Calculated properties

beta-silicon nitride, phosphorus substitutional on nitrogen (P$_{\mathrm{N}}$), N(6h) site, q = 0, P relaxed off-center by PBEsol (partly with r²SCAN force constants) + T-matrix (remark: not checked against measurements; this method makes the pure crystal's conductivity far too high) => lowest resonance frequency in phonon scattering from the phase shifts, including broad resonances 4.7 THz
2H-MoSe2 (P63/mmc) with Re on 4.17% of the Mo sites (6.7×10²⁰ cm⁻³), bulk layered crystal, periodic array of neutral dopants, at the undoped r2SCAN+rVV10 lattice, no spin-orbit coupling by LAK on r²SCAN+rVV10 geometries (remark: not checked against measurements) => net magnetisation per impurity atom 0.61 μB, site-projected magnetic moment of Re 0.32 μB, magnetic moment on the neighbours of Re 0.01 μB
a 5-atom Nb cluster on Si(111), with one CH3 on each top Si atom, lowest form found, unreacted with the surface by PBEsol (remark: the same calculation in r2SCAN+rVV10 missed its lab check; may include a change of the surface itself; rests on an intact structure that is metastable against reacting with the surface; a cluster changed between flat and heaped in this method; the flat form isn't level) => energy per atom relative to the bulk metal 3.12 eV, E$_{frag}$ (3 + 2 atoms, fragments adsorbed) 5.78 eV
fluorinated anatase TiO2(101), with 10.3 F per nm², reaction Ti* + F* + SiH4(g) → TiH* + SiH3F(g) at a top Ti atom (originally bonded to 4 O and 2 F), 1.16 nm² cell by ωB97M-V//r²SCAN+rVV10 (remark: not checked against measurements; a state may be metastable) => ligand uptake energy (negative = exothermic) 0.68 eV